Calculated properties

DFT-LDA gives wz-AlN:Li,Si with 12.5% Li and 25% Si as percentages of all cation sites (stress-free, one quasi-random Al30Si12Li6N48 cell, single domain) (remark: the same calculation in r2SCAN+rVV10 missed its lab check) a d33 piezoelectric coefficient of 6.9 pm/V, a d31 piezoelectric coefficient of -2.7 pm/V, a d15 piezoelectric coefficient of -2.9 pm/V and a d33,f of a substrate-clamped film along the c axis of 5.21 pm/V.
rev-vdW-DF2 gives the band of the rock of CH3 bonded to N (mixed with the antisymmetric N-C stretch of CH3 bonded to N; the 2nd highest in wavenumber of 4 such; 3 modes per cell) at the reacting site after the step N-H* + HfCp(NMe2)3 → N-Hf(C5H5)(NMe2)2* + HNMe2 on β-phase Si3N4 (0001) surface with areal densities of 6.0 NH2/nm² and 6.0 NH/nm² (1.5 nm² cell) (remark: not checked against measurements; the product may have lower forms) an IR band intensity per simulation cell (electric field along the surface normal) of 4.0 km/mol.
transition-state theory on rev-vdW-DF2//r²SCAN+rVV10 predicts that bis(ethylcyclopentadienyl)ruthenium adsorbed on a full inhibitor layer of aniline (bound by aniline → C6H6N* + ½ H2; 1.9 per nm²), less one molecule per cell, on bare (0001) face of ruthenium (1.57 nm² cell) (remark: not checked against measurements; with estimated vibrations) has an Arrhenius parameter E_a of molecular desorption at 250 °C of 1.88 eV, a log10 of the rate coefficient for molecular desorption in s⁻¹ at 150 °C of -3.9, a log10 of the rate coefficient for molecular desorption in s⁻¹ at 250 °C of 0.4 and a log10 of the rate coefficient for molecular desorption in s⁻¹ at 350 °C of 3.3.
HSE06-D3(BJ)//r²SCAN+rVV10 with a ωB97M-V cluster correction gives the reaction GeH3CH3(g) → GeH2CH3* + H* (dissociative adsorption) at the two atoms of one dimer (bare Si and bare Si) on Si(001)-(2×1):H surface, apart from the reacting sites (2.36 nm² cell) (remark: r2SCAN+rVV10 missed its lab check on barriers) an activation energy from the adsorbed state of 0.38 eV, a relative energy of the transition state (zero = separated reactants) of -0.18 eV and a reverse barrier height E_b,rev of 2.47 eV.